Formula, Symmetry, Case, Method, Remark, Result, measured
Pt9AuSn2, "P4/mmm, No. 123", -, PET-OMat-S (machine-learned potential), -, average volume per atom 16.5 A^3/atom, -
Pt5Au, "P4/mmm, No. 123", -, EAM (force field), -, elastic stiffness coefficient c44 53.02 GPa; Poisson's ratio from the Hill-averaged bulk and shear moduli 0.406; longitudinal sound velocity v_l (polycrystalline) 3.775 km/s; transverse wave speed c_T in a polycrystalline solid 1.503 km/s; θ_D^el 203.6 K, -
NiO, Fm-3m, +1.6% biaxial strain in the (001) plane, HSEsol, not the ground state, calculated E_g 2.73 eV, "unstrained NiO (rocksalt, Fm-3m): band gap = 4.2 eV"
NbCo3Zn2, "P4/mmm, No. 123", -, DFT-r2SCAN, -, formation energy 0.00 eV per atom, -
monoclinic gallium(III) selenide, -, uniaxial [001] strain of -1%, DFT-PBEsol, -, electron effective mass m* 0.13 m_0, -
Ba2LaSbO6, R-3, -1% biaxial strain in the (0001) plane, rSCAN, -, average volume per atom 15.9 A^3/atom, -
dimolybdenum boride, "P-31m, No. 162", -, GAM, -, density of states within about 0.2 eV of the Fermi energy 0.568 states/eV per atom, -
C4Cl3CoO4Si, R3, -, rVV10, -, average volume per atom 18.7 A^3/atom, -